Computed values

formula; system; functional; remark; result
the aqueous equilibrium [Ce(HSO4)(H2O)7]³⁺ ⇌ [Ce(SO4)(H2O)7]²⁺ + H⁺; ligand, in any protonation state: sulfate; PBE0-D3(BJ)/SMD//B3LYP-D4 with 12 explicit outer waters; "the same calculation in ωB97M-V/SMD missed its lab check; the method's mean absolute error on like measurements is 2.2 log units"; ionisation constant pKa at 25 °C -6.9
H⁺ release from aqueous [Co(C6H6O7)(H2O)3]⁺ to form dissolved [Co(C6H5O7)(H2O)3]; ligand, in any protonation state: citrate; r2SCAN-D4/SMD//B3LYP-D4 with 12 explicit outer waters; "the same calculation in ωB97M-V/SMD missed its lab check; the method's mean absolute error on like measurements is 2.6 log units; a species may have a lower form"; ionisation constant pKa at 25 °C -1.9
H⁺ release from aqueous [Au(C3H4N2)(H2O)]⁺ to form dissolved [Au(C3H4N2)(OH)]; ligand, in any protonation state: pyrazole; PBE0-D3(BJ)/SMD//B3LYP-D4 with 12 explicit outer waters; "the same calculation in ωB97M-V/SMD missed its lab check; the method's mean absolute error on like measurements is 2.2 log units"; ionisation constant pKa at 25 °C 5.2
the aqueous equilibrium [Cu(C10H13N2O8)(H2O)]²⁻ ⇌ [Cu(C10H12N2O8)(H2O)]³⁻ + H⁺; ligand, in any protonation state: ethylenediaminetetraacetate; ωB97M-V/SMD//B3LYP-D4 with no outer waters and a literature proton hydration energy; "this method missed its lab check; the method's mean absolute error on like measurements is 4.1 log units"; "ionisation constant pKa at 25 °C 8.8; standard Gibbs free energy of reaction at 25 °C 50.5 kJ/mol"
the aqueous equilibrium [As(C3H2O4)(OH)4]⁻ ⇌ [AsO2(C3H2O4)(OH)]²⁻ + H2O + H⁺; ligand, in any protonation state: malonate; PBE0-D3(BJ)/SMD//B3LYP-D4 with 12 explicit outer waters; "the same calculation in ωB97M-V/SMD missed its lab check; the method's mean absolute error on like measurements is 2.2 log units"; ionisation constant pKa at 25 °C 5.3
ionization of [WO2(C2H4O2)2(OH)2] in water to its conjugate base [WO2(C2H3O2)2(OH)(H2O)]⁻ and H⁺; ligand, in any protonation state: acetate; ωB97M-V/SMD//B3LYP-D4 with 12 explicit outer waters plus a DLPNO-CCSD(T) correction found without them; "the same calculation in ωB97M-V/SMD missed its lab check; the method's mean absolute error on like measurements is 1.9 log units"; ionisation constant pKa at 25 °C -1.2
acid dissociation [B(C6H6O7)(OH)(H2O)] ⇌ [B(C6H5O7)(OH)]⁻ + H2O + H⁺ in aqueous solution; ligand, in any protonation state: citrate; r2SCAN-D4/SMD//B3LYP-D4 with 12 explicit outer waters; "the same calculation in ωB97M-V/SMD missed its lab check; the method's mean absolute error on like measurements is 2.6 log units"; ionisation constant pKa at 25 °C 2.5
ionization of [TaF2(OH)3(H2O)] in water to its conjugate base [TaOF2(OH)2(H2O)]⁻ and H⁺; -; LC-ωPBE-D3(BJ)/SMD//B3LYP-D4 with no outer waters and a literature proton hydration energy; "the same calculation in ωB97M-V/SMD missed its lab check; the method's mean absolute error on like measurements is 4.1 log units"; ionisation constant pKa at 25 °C 5.0
H⁺ release from aqueous [Co(C2O4)(H2O)4]⁺ to form dissolved [Co(C2O4)(OH)(H2O)3]; ligand, in any protonation state: oxalate; LC-ωPBE-D3(BJ)/SMD//B3LYP-D4 with no outer waters and a literature proton hydration energy; "the same calculation in ωB97M-V/SMD missed its lab check; the method's mean absolute error on like measurements is 4.1 log units"; ionisation constant pKa at 25 °C 0.8
ionization equilibrium [Fe(C10H12N2O8)(H2O)]⁻ ⇌ H⁺ + [Fe(C10H12N2O8)(OH)]²⁻ in water; ligand, in any protonation state: ethylenediaminetetraacetate; r2SCAN-D4/SMD//B3LYP-D4 with no outer waters and a literature proton hydration energy; "the same calculation in ωB97M-V/SMD missed its lab check; the method's mean absolute error on like measurements is 4.0 log units"; ionisation constant pKa at 25 °C 12.8
aqueous-phase deprotonation [Au(C3H4N2)(H2O)3]³⁺ → [Au(C3H4N2)(OH)(H2O)2]²⁺ + H⁺; ligand, in any protonation state: imidazole; PBE0-D3(BJ)/SMD//B3LYP-D4 with 12 explicit outer waters; "the same calculation in ωB97M-V/SMD missed its lab check; the method's mean absolute error on like measurements is 2.2 log units"; ionisation constant pKa at 25 °C -3.0
reaction [Sn(H3SiO4)(H2O)4]⁺ ⇌ [Sn(H3SiO4)(OH)(H2O)2] + H2O + H⁺ in aqueous solution; ligand, in any protonation state: silicate; ωB97M-V/C-PCM//B3LYP-D4 with no outer waters and a literature proton hydration energy; the same calculation in ωB97M-V/SMD missed its lab check; ionisation constant pKa at 25 °C -2.1
the aqueous equilibrium [Sr(C6H5O7)(H2O)5]⁻ ⇌ [Sr(C6H5O7)(OH)(H2O)4]²⁻ + H⁺; ligand, in any protonation state: citrate; ωB97M-V/SMD//B3LYP-D4 with no outer waters and a literature proton hydration energy; "this method missed its lab check; the method's mean absolute error on like measurements is 4.1 log units"; "ionisation constant pKa at 25 °C 17.8; standard Gibbs free energy of reaction at 25 °C 101.6 kJ/mol"
reaction [Cu(C3H4N2)2(H2O)4]²⁺ ⇌ [Cu(C3H4N2)2(OH)(H2O)2]⁺ + H2O + H⁺ in aqueous solution; ligand, in any protonation state: pyrazole; PBE0-D3(BJ)/SMD//B3LYP-D4 with 12 explicit outer waters; "the same calculation in ωB97M-V/SMD missed its lab check; the method's mean absolute error on like measurements is 2.2 log units"; ionisation constant pKa at 25 °C 4.7
ionization of [MoO2(C3H3O4)2(H2O)] in water to its conjugate base [MoO2(C3H2O4)(C3H3O4)(H2O)]⁻ and H⁺; ligand, in any protonation state: malonate; r2SCAN-D4/SMD//B3LYP-D4 with no outer waters and a literature proton hydration energy; "the same calculation in ωB97M-V/SMD missed its lab check; the method's mean absolute error on like measurements is 4.0 log units"; ionisation constant pKa at 25 °C -4.3
reaction [Sc(C3H3O4)(H2O)5]²⁺ ⇌ [Sc(C3H2O4)(H2O)4]⁺ + H2O + H⁺ in aqueous solution; ligand, in any protonation state: malonate; DLPNO-CCSD(T)/CBS//B3LYP-D4 plus ωB97M-V/SMD solvation with no outer waters and a literature proton hydration energy; "the same calculation in ωB97M-V/SMD missed its lab check; the method's mean absolute error on like measurements is 4.4 log units"; ionisation constant pKa at 25 °C -3.0
the aqueous equilibrium [La(H3SiO4)(H2O)7]²⁺ ⇌ [La(H3SiO4)(OH)(H2O)6]⁺ + H⁺; ligand, in any protonation state: silicate; LC-ωPBE-D3(BJ)/SMD//B3LYP-D4 with no outer waters and a literature proton hydration energy; "the same calculation in ωB97M-V/SMD missed its lab check; the method's mean absolute error on like measurements is 4.1 log units"; ionisation constant pKa at 25 °C 12.4
loss of H⁺ from [Pt(NH3)3(H2O)]²⁺ to form [Pt(NH3)3(OH)]⁺ in aqueous solution; -; r2SCAN-D4/SMD//B3LYP-D4 with no outer waters and a literature proton hydration energy; "the same calculation in ωB97M-V/SMD missed its lab check; the method's mean absolute error on like measurements is 4.0 log units"; ionisation constant pKa at 25 °C 3.7
aqueous equilibrium [Sc(NH2OH)(H2O)6]³⁺ ⇌ [Sc(NH2O)(H2O)5]²⁺ + H2O + H⁺; ligand, in any protonation state: hydroxylamine; DLPNO-CCSD(T)/CBS//B3LYP-D4 plus ωB97M-V/SMD solvation with no outer waters and a literature proton hydration energy; "the same calculation in ωB97M-V/SMD missed its lab check; the method's mean absolute error on like measurements is 4.4 log units"; ionisation constant pKa at 25 °C -2.8
the aqueous equilibrium [Ce(C2H4O2)(OH)(H2O)7]³⁺ ⇌ [Ce(C2H3O2)(OH)(H2O)6]²⁺ + H2O + H⁺; ligand, in any protonation state: acetate; r2SCAN-D4/SMD//B3LYP-D4 with no outer waters and a literature proton hydration energy; "the same calculation in ωB97M-V/SMD missed its lab check; the method's mean absolute error on like measurements is 4.0 log units"; ionisation constant pKa at 25 °C -7.8
reaction [Y(C3H3O4)(H2O)7]²⁺ ⇌ [Y(C3H2O4)(H2O)5]⁺ + 2 H2O + H⁺ in aqueous solution; ligand, in any protonation state: malonate; r2SCAN-D4/SMD//B3LYP-D4 with no outer waters and a literature proton hydration energy; "the same calculation in ωB97M-V/SMD missed its lab check; the method's mean absolute error on like measurements is 4.0 log units"; ionisation constant pKa at 25 °C 1.1
acid dissociation [Hg(C3H3O4)(OH)(H2O)2] ⇌ [Hg(C3H2O4)(OH)(H2O)]⁻ + H2O + H⁺ in aqueous solution; ligand, in any protonation state: malonate; r2SCAN-D4/SMD//B3LYP-D4 with no outer waters and a literature proton hydration energy; "the same calculation in ωB97M-V/SMD missed its lab check; the method's mean absolute error on like measurements is 4.0 log units"; ionisation constant pKa at 25 °C 3.0
H⁺ release from aqueous [Ce(C6H6O7)(H2O)6]⁺ to form dissolved [Ce(C6H5O7)(H2O)6]; ligand, in any protonation state: citrate; ωB97M-V/C-PCM//B3LYP-D4 with no outer waters and a literature proton hydration energy; the same calculation in ωB97M-V/SMD missed its lab check; ionisation constant pKa at 25 °C 3.0
ionization equilibrium [TeO(C2H3O2)(OH)4]⁻ ⇌ H⁺ + [TeO2(C2H3O2)(OH)3]²⁻ in water; ligand, in any protonation state: acetate; r2SCAN-D4/SMD//B3LYP-D4 with no outer waters and a literature proton hydration energy; "the same calculation in ωB97M-V/SMD missed its lab check; the method's mean absolute error on like measurements is 4.0 log units"; ionisation constant pKa at 25 °C 14.2
ionization of [Fe(C2H6O7P2)(H2O)4] in water to its conjugate base [Fe(C2H5O7P2)(H2O)4]⁻ and H⁺; ligand, in any protonation state: 1-hydroxyethane-1,1-diphosphonate; LC-ωPBE-D3(BJ)/SMD//B3LYP-D4 with no outer waters and a literature proton hydration energy; "the same calculation in ωB97M-V/SMD missed its lab check; the method's mean absolute error on like measurements is 4.1 log units"; ionisation constant pKa at 25 °C 7.1
H⁺ release from aqueous [Ru(H2PO4)2(H2O)4]⁺ to form dissolved [Ru(H2PO4)2(OH)(H2O)3]; ligand, in any protonation state: phosphate; ωB97M-V/SMD//B3LYP-D4 with 12 explicit outer waters; "this method missed its lab check; the method's mean absolute error on like measurements is 1.6 log units"; "ionisation constant pKa at 25 °C 6.1; standard Gibbs free energy of reaction at 25 °C 34.7 kJ/mol"
the aqueous equilibrium [Sr(C6H6O7)(H2O)6] ⇌ [Sr(C6H5O7)(H2O)5]⁻ + H2O + H⁺; ligand, in any protonation state: citrate; PBE0-D3(BJ)/SMD//B3LYP-D4 with no outer waters and a literature proton hydration energy; "the same calculation in ωB97M-V/SMD missed its lab check; the method's mean absolute error on like measurements is 4.1 log units"; ionisation constant pKa at 25 °C 6.6
reaction [La(C5H7O2)(H2O)7]²⁺ ⇌ [La(C5H7O2)(OH)(H2O)4]⁺ + 2 H2O + H⁺ in aqueous solution; ligand, in any protonation state: acetylacetonate; PBE0-D3(BJ)/SMD//B3LYP-D4 with no outer waters and a literature proton hydration energy; "the same calculation in ωB97M-V/SMD missed its lab check; the method's mean absolute error on like measurements is 4.1 log units"; ionisation constant pKa at 25 °C 12.8
H⁺-releasing reaction of aqueous [Ca(C6H5O7)(H2O)5]⁻ to [Ca(C6H5O7)(OH)(H2O)3]²⁻ + H2O + H⁺; ligand, in any protonation state: citrate; ωB97M-V/SMD//B3LYP-D4 with 12 explicit outer waters; "this method missed its lab check; the method's mean absolute error on like measurements is 1.6 log units"; "ionisation constant pKa at 25 °C 14.6; standard Gibbs free energy of reaction at 25 °C 83.5 kJ/mol"
ionization of [TiO(H3SiO4)2(H2O)3] in water to its conjugate base [Ti(H3SiO4)2(OH)3(H2O)]⁻ and H⁺; ligand, in any protonation state: silicate; r2SCAN-D4/SMD//B3LYP-D4 with no outer waters and a literature proton hydration energy; "the same calculation in ωB97M-V/SMD missed its lab check; the method's mean absolute error on like measurements is 4.0 log units"; ionisation constant pKa at 25 °C 4.1
[TaO(C2H4NO2)(OH)3]⁻ + H2O = [TaO(C2H4NO2)(OH)4]²⁻ + H⁺ (aqueous); ligand, in any protonation state: glycinate; ωB97M-V/SMD//B3LYP-D4 with 12 explicit outer waters; "this method missed its lab check; the method's mean absolute error on like measurements is 1.6 log units"; "ionisation constant pKa at 25 °C 11.3; standard Gibbs free energy of reaction at 25 °C 64.3 kJ/mol"
reaction [Co(C2HO4)(H2O)5]²⁺ ⇌ [Co(C2O4)(H2O)4]⁺ + H2O + H⁺ in aqueous solution; ligand, in any protonation state: oxalate; PBE0-D3(BJ)/SMD//B3LYP-D4 with no outer waters and a literature proton hydration energy; "the same calculation in ωB97M-V/SMD missed its lab check; the method's mean absolute error on like measurements is 4.1 log units"; ionisation constant pKa at 25 °C -10.9